Compound; Space group; System; Method; Remark; Result
monoclinic HfO2; -; S(O)-Sc(Hf) pair, global-minimum configuration found for each charge state; DD-r²SCAN; "its two charges lie on unlike sites or axes; not checked against measurements"; "charge-state transition level (+1/+3) referenced to the VBM 2.10 eV; d(ET − EV)/dp, +3/+1 level 6 meV/GPa; shift per unit pressure of the (+3/+1) trap depth measured from the conduction band edge, EC − ET 2 meV/GPa"
CH3CH2O on MeCp-covered Rh(111) (MeCp coverage 1.9 nm⁻²); -; simulation cell of 1.57 nm² in the surface plane; rev-vdW-DF2; "this method missed its lab check on clean surfaces; the clean surface's cell may differ in width"; change in adsorption energy relative to the clean surface (positive = weaker binding) 0.17 eV
bare NiAl(110); -; ordered monolayer of the carboxylic acid C7H5F9O2 (R-COOH → RCOO* + ½ H2, R = 1H,1H,2H,2H-perfluorohexyl), 2.47 molecules per nm², 2 per cell; BEEF-vdW on rev-vdW-DF2 geometries; "this kind of calculation missed its lab check; such changes were mostly too negative"; work function shift ΔΦ on coating -0.86 eV
cubic RuSi; #221; point defect Ag(i); PBEsol on r²SCAN geometries; "not checked against measurements; it pushes an atom of Si off its site"; heat of solution of Ag from bulk silver 8.19 eV
interstitial O near the Al2O3/Si(001) interface; -; d = 1.9 Å into Si, interface 2, lower Si (001)/Al2O3, q = 0: bonded to 2 Si, q = -2: bonded to 2 Si; HSE; "one site in one model; its rebonding leaves an atom further out short of a bond; its depth differs with its charge"; "total spin magnetic moment (q = -1) 1 Bohr magnetons; nearest-neighbor distance of the O atom, to Si, charge state -1 1.630 Å; IAO atomic charge of O for the defect in charge state -1 -0.91 e; peak single-atom spin from Hirshfeld population analysis, on Si, in the -1 charge state 0.42 Bohr magnetons"
AlN; -; point defect Ag(Al), overall spin moment 2 μB when the defect charge is 0, 1 μB when it is -1; DD-r²SCAN; such values missed their lab check; "Franck–Condon shift dFC in charge state 0, from the geometry of charge state -1 0.53 eV; dimensionless Huang–Rhys coupling constant S for the defect relaxing in charge state 0 from its charge -1 geometry 8.2; ħω_eff, charge state q = 0, along the 0/-1 configuration coordinate 51 meV; Franck–Condon shift dFC in charge state -1, from the geometry of charge state 0 0.55 eV; dimensionless Huang–Rhys coupling constant S for the defect relaxing in charge state -1 from its charge 0 geometry 8.3; ħω_eff, charge state q = -1, along the 0/-1 configuration coordinate 54 meV"
Mo; #229; ordered alloy with chromium at a site fraction x = 1/16 on the molybdenum sublattice, Mo15Cr cell in Pm-3m, no net charge, uniaxial-stress tension in [100], other stress components zero; r²SCAN; run without spin, though a magnetic state lies lower at the highest stress; "separation of the neighboring molybdenum atoms pulled apart most under tensile loading to 0% strain 3.160 Å; separation of the neighboring molybdenum atoms pulled apart most under tensile loading to 1% strain 3.193 Å; separation of the neighboring molybdenum atoms pulled apart most under tensile loading to 2.5% strain 3.241 Å; separation of the neighboring molybdenum atoms pulled apart most under tensile loading to 5% strain 3.325 Å; separation of the neighboring molybdenum atoms pulled apart most under tensile loading to 7.5% strain 3.411 Å; separation of the neighboring molybdenum atoms pulled apart most under tensile loading to 10% strain 3.503 Å"
hexagonal HfB2; #191; vacancy-mediated migration of Li, substituting for Hf, as a complex with a vacant Hf site; r²SCAN; -; "QTAIM (Bader) net atomic charge of Li at the saddle point 0.85 e; magnetic moment of Li at the transition state 0 Bohr magnetons; transition-state relaxation volume 0.0 Å3; shortest Li-B interatomic distance at the saddle point 2.23 Å; shortest Li-Hf interatomic distance at the saddle point 2.57 Å"
clean Pd(111); -; ordered monolayer of the amine C10H6F17N (R-NH2 → RNH2*, R = 1H,1H,2H,2H-perfluorodecyl), molecules packed at 3.05 per nm², 1 to a cell; optB88-vdW on rev-vdW-DF2 geometries; "not checked against measurements; r2SCAN+rVV10's magnetism here may be an artefact"; reaction energy per molecule relative to the uncoated surface and gas-phase molecules (negative = favorable) -2.14 eV
β-Si3N4(0001) termination carrying 6.0 NH2 + 6.0 NH per nm²; -; "C atom (in a molecule with no bond to the surface; bonded to H, 2 C and Ru; one of 5 alike) of intact adsorbed (2,4-dimethylpentadienyl)(ethylcyclopentadienyl)ruthenium, 0.67 nm⁻² coverage"; r²SCAN+rVV10; -; "d(C–H) 1.08 Å; bond length d(C-C) 1.43 Å; d(C–Ru) 2.21 Å; height along the surface normal, measured from the adsorbate-free slab's topmost heavy atom 4.7 Å"
chlorinated α-Al2O3(0001), with 5.1 terminal Cl and 5.1 bridging OH per nm²; -; "C atom (in C6H18N3Zr; bonded to 3 H and N; one of 6 alike) of the adsorbed product of the step O-H* + Zr(NMe2)4 → O-Zr(NMe2)3* + HNMe2, coverage 0.73 per nm²"; HSE06 ΔSCF on r²SCAN+rVV10 geometries; "its lab check passed, but had no case like this; the product may have lower forms"; C 1s binding energy (referenced to the vacuum level of the adsorbate-free surface, calibrated to one measured line) 292.43 eV
amorphous In-Ga-Zn-O (In:Ga:Zn = 3:1:1); -; "In atom (bonded to 6 O; 3.95 Å from the defect) at an O vacancy with one H 2.7 Å away (charge -1; as H on metal; the missing O was bonded to 2 In and 1 Ga; the metals nearest to the vacant site are In at 1.5 Å, Ga at 1.7 Å, In at 2.9 Å, Zn at 3.2 Å and In at 3.3 Å)"; r²SCAN; "such values missed their lab check, which had only other elements; a learned potential made the glass; metals trap two of the electrons, and in HSE06 such forms are almost never as stable as charge +1; includes a lasting rearrangement of the glass"; "¹¹⁵In quadrupole coupling C_Q (eQV_zz/h) 148 MHz; asymmetry parameter η of the electric field gradient tensor 0.28"
tetragonal WSi2; #139; off-stoichiometric, +0.2 at.% Si; PBEsol + dilute-defect thermodynamics; "the same calculation in r2SCAN missed its lab check on diffusion in compounds; a lower path may exist; may not be converged with the cell's size"; "apparent c-axis diffusion activation energy at 300 °C, Si antisite–vacancy complex mechanism, formation plus migration 7.26 eV; apparent c-axis diffusion activation energy at 300 °C, W antisite–vacancy complex mechanism, formation plus migration 12.31 eV; Q2V,eff (∥ c, 300 °C), E_f,2V + Em,2V 8.11 eV; Q_eff (W interstitial, ∥ c, 300 °C), formation plus migration 14.16 eV"
hexagonal MoP; #187; point defect Ni(P); RPBE on r²SCAN geometries; not checked against measurements; solution energy of Ni relative to bulk Ni and bulk P 2.34 eV
reaction Zr(N(CH3)2)3Cp(g) + 2 SiHCl3(g) + 3 H2(g) → ZrSi2(s) + 3 CH3NCH2(g) + 5/2 C2H4(g) + 6 HCl(g); -; -; r²SCAN+rVV10//rev-vdW-DF2; this method missed its lab check, putting depositions too far uphill; "ZPE-uncorrected reaction energy (electronic energies only) 9.24 eV; free energy change of the reaction at 200 °C, 1 bar of each gas 4.91 eV; free energy change of the reaction at 300 °C, 1 bar of each gas 4.06 eV; free energy change of the reaction at 400 °C, 1 bar of each gas 3.21 eV"
cleavage of the Si–N bond by H3PO4 in water for the SiF3-NHSi(CH3)3 cluster model of SiCN; -; 3 additional explicit water molecules, 1 M etchant, associative mechanism; LC-ωPBE-D3(BJ)/SMD//B3LYP-D4; "this method missed its lab check; rough, as its top isn't a saddle; ωB97M-V's Si-N barriers are far below those from measured etch rates"; "activation free energy at 25 °C (largest rise from the reactants or any earlier minimum) 70.2 kJ/mol; lg(k/s⁻¹) per bond from Eyring theory at 25 °C and c(etchant) = 1 mol/L 0.5"
amorphous In-Ga-O with In:Ga = 1:1; -; "O atom (bonded to 3 Ga; 2.99 Å from the defect) at an O vacancy with one H 2.1 Å away (charge -1; as H on metal; the missing O was bonded to 1 In and 2 Ga; the metals nearest to the vacant site are Ga at 1.4 Å, In at 1.7 Å, Ga at 2.5 Å, Ga at 3.4 Å and Ga at 3.4 Å)"; r²SCAN; "such values missed their lab check; a learned potential made the glass; the structure isn't a minimum in HSE06; metals trap two of the electrons, and in HSE06 such forms are almost never as stable as charge +1"; "nuclear quadrupole coupling constant C_Q of ¹⁷O 6.40 MHz; asymmetry parameter η of the electric field gradient tensor 0.61"
gaseous MoBr4; -; name: molybdenum tetrabromide; binary-encounter-Bethe (BEB) theory on G0W0 levels//ωB97X-D3(BJ); not checked against measurements; "Maxwellian electron-impact ionization rate coefficient at Te = 2 eV 7.5e-16 m³/s; Maxwellian electron-impact ionization rate coefficient at Te = 3 eV 6.1e-15 m³/s; Maxwellian electron-impact ionization rate coefficient at Te = 5 eV 3.8e-14 m³/s; Maxwellian electron-impact ionization rate coefficient at Te = 10 eV 1.8e-13 m³/s"
reactant-complex minimum on the gas-phase potential energy surface for the protolysis NbBr5 + HN(CH3)2 → Nb(N(CH3)2)Br4 + HBr; -; multiplicity: singlet; PW6B95-D3(BJ)//ωB97X-D3(BJ); not checked against measurements; ΔH(298 K) relative to separated reactants -113.8 kJ/mol
Ir(CH2CHCHCH2)Cp adsorbed on Ir(111) precovered with 5.6 NH per nm²; -; simulation cell of 1.61 nm² in the surface plane; rev-vdW-DF2; "the layer has a lower arrangement that the search missed; the search may have missed a lower arrangement of the layer"; "r_max(Ir–C), adsorbate-internal bonds 2.26 Å; max. C-C bond length (adsorbate) 1.44 Å"
tetragonal Pt2Si; #139; free-standing [110] nanowire (d = 0.65 nm), Pt8Si4 per period, 12 atoms in total; r²SCAN; -; "broken-bond fraction of the ideal bulk-truncated structure (bulk bonds ≤ 2.97 Å) 33 %; fraction of undercoordinated atoms in the ideal bulk-cut structure 92 %"
reaction SiH3CH3* → CH3* + SiH3* on Si-terminated IrSi(011) (axes b < a < c) precovered with 2.5 CH2CHCH2 per nm²; -; simulation cell of 1.57 nm² in the surface plane; harmonic transition-state theory on RPBE//rev-vdW-DF2; -; log10(reaction probability per collision from the gas) at 300 °C, site blocking by the layer ignored -28.8
perovskite-type KTaO3; -; (110) film at 0% biaxial strain, space group Pm-3m; DFT-LDA; not checked against measurements; "strain-induced energy change ΔE from the zero-stress state 0.0 meV per formula unit; mean in-plane stress σ∥ (tension positive) 0.0 GPa"
ZnO; -; Ag(Zn)-Mg(Zn) pair, charge +1, spin 1, about C1 symmetry, nucleus: Zn with 4 O at 1.95 to 2.02 Å, 3.41 Å from the atom with the most spin; HSE; -; "quadrupole coupling constant of ⁶⁷Zn 12.8 MHz; ηQ 0.32; integrated spin magnetization in the atom's Voronoi volume 0.004 electrons; integrated s spin density inside the atomic PAW sphere -0.003 electrons; Np↑ − Np↓ in the atom's PAW sphere -0.002 electrons; d-orbital spin population in the atom's PAW sphere 0.010 electrons"